[DFT-r2SCAN] Ir (Fm-3m), cleavage through a sheet of Se on Ir sites in the (111) plane, 3.91 Se per nm² or 1 per 4 primitive cells of the plane, neutral cell, cut between atomic planes 2.22 Å apart, with Se in the crystal before cleaving: Se Bader charge = 0.25 e, d_min(Se-Ir) = 2.433 angstrom, expansion perpendicular to the sheet = 0.11 angstrom
[DFT-r2SCAN] ZnSe, N–H defect pair (N_Se–H_i), charge 0, atom: Se with 4 Zn at 2.37 to 2.49 Å, 3.5 Å from the defect: ground-state Bader charge of Se = -0.80 e, Se Bader charge variation ΔQ with respect to the perfect lattice = 0.01 e
[DFT-r2SCAN] GaAs, Se–vacancy defect pair (Se_As–Va_Ga), charge -2, atom: Se with 3 Ga at 2.48 Å, part of the defect: ground-state Bader charge of Se = -0.67 e
[DFT-r2SCAN] 2H-WSe2 (P63/mmc), Ta on W's site next to a vacancy of Se, 2H polytype, at the measured lattice, charge -1: ⟨q_Bader⟩ over 2 Se atoms at 4.1 Å from the defect centre = -0.57 e, ⟨q_Bader⟩ over 2 W atoms at 4.3 Å from the defect centre = 1.05 e